rev-vdW-DF2 run on HI adsorbed on CH3-precovered Ru(0001) with 6.9 CH3 per nm², periodic surface cell of 1.02 square nanometres (remark: this method missed its lab check on clean surfaces) finished: adsorbate binding energy (negative = attractive) = -0.23 eV
ωB97M-V//r2SCAN+rVV10 run on O2/GaAs(100)(2×2) with As–S dimer termination, non-dissociative adsorption, θ = 0.78 nm⁻² (remark: not checked against measurements; at best metastable, as a reacted form is lower in r2SCAN+rVV10; a bond of the surface opens) finished: electronic adsorption energy ΔE_ads, exothermic negative = -1.24 eV
optB88-vdW//rev-vdW-DF2 run on AlH(CH3)2 adsorbed on Al-terminated Al3Ta(110) precovered with 8.6 CH3 per nm², 1.4 nm² cell (remark: the same calculation in rev-vdW-DF2 missed its lab check on clean surfaces; an adsorbed state may be short-lived; the layer has a lower arrangement that the search missed) finished: adsorbate binding energy (negative = attractive) = -0.62 eV
rev-vdW-DF2 run on adsorbed SiH3CH3 on the Co/Si-terminated (100) surface of CoSi at a cyclopentadienyl precoverage of 1.9 nm⁻², periodic surface cell of 1.56 square nanometres (remark: this method missed its lab check on clean surfaces; it may split as it lands) finished: adsorbate binding energy (negative = attractive) = -1.22 eV
r2SCAN+rVV10 run on CF adsorbate on a bare m-ZrO2(-111) slab, non-dissociative adsorption, θ = 0.75 nm⁻² (remark: not checked against measurements; at best metastable, as a reacted form is lower in r2SCAN+rVV10; a bond of the surface opens) finished: electronic adsorption energy ΔE_ads, exothermic negative = -2.62 eV
r2SCAN+rVV10//rev-vdW-DF2 run on CH3 adsorbed on Si-terminated IrSi(011) (axes b < a < c) precovered with 2.5 CH2CHCH2 per nm², periodic surface cell of 1.57 square nanometres (remark: the same calculation in rev-vdW-DF2 missed its lab check on clean surfaces; the layer rearranges into a higher form than its reference, and a lower one may exist) finished: adsorbate binding energy (negative = attractive) = -2.20 eV, coverage-induced change in adsorption energy from the clean surface (positive if weaker) = 0.51 eV
r2SCAN+rVV10 run on CF2 on Co(0001)-(1×1)-H with H in fcc hollow sites, non-dissociative adsorption, θ = 1.19 nm⁻² (remark: not checked against measurements; at best metastable, as a reacted form is lower in r2SCAN+rVV10) finished: electronic adsorption energy ΔE_ads, exothermic negative = -1.40 eV
r2SCAN+rVV10 run on CoCp2 adsorbed on bare bixbyite In2O3(111), non-dissociative adsorption, θ = 0.56 nm⁻² (remark: not checked against measurements; a self-trapped state could be lower; the gap nearly closes, so it's sensitive to the cell and method) finished: electronic adsorption energy ΔE_ads, exothermic negative = -1.53 eV